DFT results

Compound & System & Theory & Remark & Result \\
\hline
anatase TiO2 with 1 La for Ti and 1 interstitial H in 16 formula units & lowest arrangement found, stress-free, space group Pm, the ideal anatase cell's axes a ≤ b, single domain at 0 K and fixed strain & GGA-PBEsol & the same calculation in r2SCAN+rVV10 missed its lab check & effective dielectric constant along the b axis over a ±1 MV/cm field range 53.8; electric-field-induced polarisation in the b direction under 1 MV/cm 4.67 μC cm⁻²; W$_{st}$ (1 MV/cm, E ∥ b) 2.31 J/cm³ \\
amorphous ternary oxide containing gallium and zinc in a mole ratio of 1 to 1 & Zn atom (bonded to 4 O; 2.74 Å from the defect) at an O vacancy (charge 0; the missing O was bonded to 1 Ga and 3 Zn; nearest metals Ga at 1.6 Å, Zn at 1.8 Å, Zn at 2.5 Å, Zn at 2.7 Å and Ga at 3.6 Å) & LAK on r²SCAN geometries & such values missed their lab check; a learned potential made the glass & ⁶⁷Zn quadrupole coupling constant (C_Q) 25.8 MHz \\
amorphous Si$_{52}$N$_{56}$H$_{16}$ (a model of Si-rich SiN:H at 13 at.% H concentration) & reaction Si-H + HF → Si-F + H2 of one molecule with one Si-H bond, at one 1.49 Å bond picked for a low transition state, with the attacked Si bonded to 1 H, 2 N and 1 Si, and the leaving H to 1 Si & transition-state theory on r²SCAN+rVV10 & not checked against measurements; the glass is a bond-switching model; no tunnelling or back reaction & log10 of the attempt frequency in s⁻¹ at 900 °C, including the zero-point energy factor 12.6 \\
near-interface Ge dangling bond with three Ge back-bonds at GeO$_2$/Ge(001) & 0.9 Å into the Ge from interface 1, total charge 0, reaction: Ge• + H2 → Ge-H + H & RPBE & one path at one site in one model; not checked against measurements & relative energy of the initial state (zero: separated neutral dangling bond and H$_2$ gas molecule) 0.36 eV; transition-state energy relative to the isolated neutral dangling bond and gas-phase H$_2$ 2.07 eV; asymptotic reaction energy (separated reactants to separated products) 1.85 eV \\